First-principles data

ωB97X-D3(BJ) predicts that the reactant complex of the gas-phase protolysis Nb((CH3)3CN)(N(CH3)2)3 + (CH3)2NNH2 → Nb(CH3N(CH3)NH)((CH3)3CN)(N(CH3)2)2 + HN(CH3)2 (singlet) has a Nb-N distance (bond that the reaction breaks) of 2.05 Å, a Nb-N Mayer bond order (bond that the reaction breaks) of 0.76, a H-N distance (bond that the reaction breaks) of 1.02 Å, a H-N Mayer bond order (bond that the reaction breaks) of 0.97, a Nb-N distance (bond that the reaction forms) of 2.51 Å and a Nb-N Mayer bond order (bond that the reaction forms) of 0.31.

ωB97X-D3(BJ) predicts that the gas-phase ligand exchange Nb((CH3)3CN)(N(CH3)2)3 + SiH2I2 → Nb((CH3)3CN)(N(CH3)2)2I + SiH2IN(CH3)2 has a Nb-N distance (reacting bond in the first reactant) of 2.00 Å, a Nb-N Mayer bond order (reacting bond in the first reactant) of 0.85, a Hirshfeld charge on the Nb in the first reactant of 0.78 e, a Si-I distance (reacting bond in the second reactant) of 2.41 Å, a Si-I Mayer bond order (reacting bond in the second reactant) of 1.18 and a Hirshfeld charge on the Si in the second reactant of 0.24 e.